Ca2PdIn3 (Cm), (11-2) surface | DFT-r2SCAN | E_surf 0.78 J/m2
Be1 Hg1 S2 (I-42d), (110) slab | DFT-r2SCAN | E_surf 0.41 J/m2
Mo3 N1 Zn3 (Fd-3m), (331) slab | DFT-PBEsol | E_surf 2.36 J/m2
ZrAu (P4/mmm), (100) surface | r²SCAN+rVV10 | E_surf 1.99 J/m2
Au2 Bi2 Cs1 (C2/m), (103) slab | r²SCAN+rVV10 | E_surf 0.38 J/m2
Ba1 Mg2 (P63/mmc), (0001) slab | DFT-r2SCAN | E_surf 0.58 J/m2
La1 Sn2 (Cmmm), (131) slab | DFT-r2SCAN | E_surf 0.70 J/m2
half-Heusler MnPtSn (F-43m), (111) surface | DFT-r2SCAN | E_surf 1.04 J/m2
Al1 Fe3 Zr2 (P63/mmc), (20-21) slab | DFT-r2SCAN | E_surf 2.27 J/m2
C3 Cr2 Nb2 (C2/m), (101) slab | r²SCAN+rVV10 | E_surf 2.35 J/m2
monoclinic ZrMo2O8 (C2/c), (22-1) slab | DFT-r2SCAN (remark: perhaps lowered by a distortion) | E_surf 0.64 J/m2
Cd1 Hf2 Rh3 (P-3m1), (10-12) slab | DFT-r2SCAN | E_surf 1.71 J/m2
TmPt2Si (Pnma), (201) surface | DFT-r2SCAN | E_surf 1.54 J/m2
Ga1 In1 Mg1 Te4 (I-4), (100) slab | DFT-r2SCAN | E_surf 0.40 J/m2
Ba15 Cd1 O48 Ti4 Zr12 (Cm), (010) slab | DFT-r2SCAN | E_surf 1.72 J/m2
Al2 Ca3 O6 (R-3m), (11-20) slab | DFT-r2SCAN (remark: perhaps lowered by a distortion) | E_surf 1.30 J/m2